DFT results

crystal & system & theory & remark & result \\
\hline
subsurface N interstitial at the Rh(211) stepped surface & least strongly bound atom of the N adlayer (9.9 nm⁻², 7 per cell), lowest-energy site at a depth of up to 2.15 Å, other adatoms remaining on the surface & RPBE on rescaled rev-vdW-DF2 geometries & the same calculation in rev-vdW-DF2 missed its lab check on pure metals; a whole plane shifted sideways, so it may depend on the slab's size; reference state: metastable, as a structure with two adatoms bonded lies lower & energy relative to N on the surface 0.14 eV \\
silicon nitride wet-etch step in which water, aided by NH$_3$, cleaves the Si-N bond of the model cluster SiH(OH)$_2$-NHSiH$_3$ in aqueous solution & 3 added explicit waters, c(etchant) = 1 mol/L, along the associative path & LC-ωPBE-D3(BJ)/SMD//B3LYP-D4 & this method missed its lab check & Gibbs energy of the reactant complex relative to the separated reactants (25 °C) 17.4 kJ/mol; Gibbs energy of the first transition state relative to the separated reactants (Si-O forms and H transfer, 25 °C) 50.2 kJ/mol; Gibbs energy of the first intermediate relative to the separated reactants (adduct, 25 °C) 42.6 kJ/mol; Gibbs energy of the second transition state relative to the separated reactants (H transfer, 25 °C) 53.7 kJ/mol; Gibbs energy of the second intermediate relative to the separated reactants (adduct, 25 °C) 24.1 kJ/mol; Gibbs energy of the product complex relative to the separated reactants (25 °C) -13.7 kJ/mol \\